compound	system	method	remark	trap energy E_T − E_V for the +3/+2 transition, with respect to the a-Al2O3 valence band [eV]
O vacancy with added H near the amorphous Al2O3/amorphous SiO2 interface	2.6 Å into the amorphous Al2O3 from interface 1	r2SCAN	one site in one model; a metastable level in HSE06; the glass itself may hold the carrier; the passivant doesn't stay bonded at the defect; includes a wider rearrangement of the stack; its depth differs with its charge; the same calculation in HSE06 missed its lab check	3.45